{"formula": "B33 TiNi", "sg": "Cmcm", "xc": "r2SCAN", "percent expansion of the a axis for 1% volume expansion": 0.48, "Δb/b (%) per 1% ΔV/V": 0.32, "Δc/c_0 in percent at a ΔV/V_0 of 1%": 0.19}
{"formula": "PdMnY2O6", "sg": "P21/c, #14", "xc": "r2SCAN+U", "r.m.s. amplitude of vibration of palladium parallel to the a axis at 298 K [Å]": 0.063, "root mean square displacement (RMSD) of Pd along the crystallographic b axis at 298 K [Å]": 0.059, "rms vibrational amplitude of palladium in the c direction at 298 K [Å]": 0.062, "r.m.s. amplitude of vibration of oxygen parallel to the a axis at 298 K [Å]": 0.080, "root mean square displacement (RMSD) of O along the crystallographic b axis at 298 K [Å]": 0.077, "rms vibrational amplitude of oxygen in the c direction at 298 K [Å]": 0.084}
{"formula": "BeB2C2", "sg": "Pmmn, #59", "case": "at 300 K", "xc": "r2SCAN", "third-order force as a percentage of the second-order force for classical thermal displacements": 10, "4ph percentage of the scattering rate of heat-carrying modes": 4, "percentage contribution of tunneling to thermal conductivity": 0.00}
{"formula": "GdP5", "sg": "P21/m, #11", "xc": "r2SCAN", "total magnetic moment per atom [μB per atom]": 0.00}